DFT results

| Compound | System | Theory | Remark | Stable charge across the gap of amorphous InGaZnO4 [e] |
|---|---|---|---|---|
| C replacing O near the interface of an amorphous Al2O3 layer on amorphous InGaZnO4 | 3.5 Å into the amorphous InGaZnO4 from interface 2 | r2SCAN | one site in one model; shallow levels aren't counted; includes a wider rearrangement of the stack | 6 |